thermal ALD of Ir on Ir(100) from IrCp(CO)2, then H2, doses: 10 Pa for 2 s then 100 Pa for 10 s, with 5 s purges
functional: a mean-field microkinetic model on RPBE//rev-vdW-DF2 (worse than guessing on published processes)
remark: this model missed its lab check; the precursor already loosens a ligand as it lands; the model has no sink for the precursor's carbon, so any that stays limits growth; self-limited growth, with solid C favoured
net number of Ir atoms deposited per unit area per cycle at 400 °C: 0.18 atoms/nm²